Simulation summary

Compound  Space group  System  Method  Volume [Å3/atom]
TiVO4  Cmmm  +1% uniaxial strain along [001]  DFT (PBEsol)  10
ordered In0.5Ga0.5Sb  #156  -  PW91  33